Formula; Functional; Cl-Si distance in the transition state (breaking bond) [Å]; Magnitude of the transition state's imaginary frequency (rigid slab) [cm-1]; Net Bader charge on the adsorbate in the transition state [e]; Zero-point correction to the forward barrier [eV]
SiHCl3* dissociation to SiHCl2* and Cl* on NiSi(010) with mixed Ni/Si termination (indexed with b < a < c); rev-vdW-DF2; 3.03; 94; -0.90; -0.01